| Formula | Space group | Method | Resistivity at 300 K [μΩ cm] | lab value |
|---|---|---|---|---|
| ScZr4B4C3 | P-3m1 | DFT-r2SCAN | 14.9 | - |
| Sc6ZrN7 | C2/m | DFT-r2SCAN | 13.8 | - |
| K2YO2 | P-3m1 | DFT-PBEsol | 3.4 | - |
| HfTe | P4/nmm | DFT-r2SCAN | 86.0 | - |
| Dy2RhCu | Fm-3m | DFT-r2SCAN | 16.0 | - |
| ScCuAl4 | P4/mmm | DFT-r2SCAN | 10.2 | - |
| CrB-type YGe | - | DFT-r2SCAN | 28.2 | resistivity 79 μΩ cm (298 K) |
| DyZrB4 | P6/mmm | DFT-r2SCAN | 9.2 | - |
| Ti5CN4 | I4/m | DFT-r2SCAN | 17.3 | - |
| YCu2 | Imma | DFT-PBEsol | 25.9 | - |
| Zr5In3B | P63/mcm | DFT-PBEsol | 73.2 | - |
| Ta2Nb2V7Ge | R-3m | DFT-r2SCAN | 163.3 | - |
| Li2CuAl | F-43m | DFT-r2SCAN | 6.3 | - |
| Ti2V4C5 | C2/m | DFT-r2SCAN | 28.0 | - |
| Ni2GaAl2 | P-3m1 | DFT-PBEsol | 5.7 | - |
| CsTi6Ge6Te6 | Fmmm | DFT-r2SCAN | 25.6 | - |